Simulation summary

DFT (PBEsol) gives rhombohedral TiVCN (space group R3m, rhombohedral) a cell volume per atom of 9.1 Å³/atom.